Simulation summary

Compound & Space group & Theory & Absorptive part ε2 of the interband dielectric function averaged from 800 to 2500 nm \\
\hline
rhombohedral Ti₅Sn₂C₃ & R3̄m & r2SCAN & 30 \\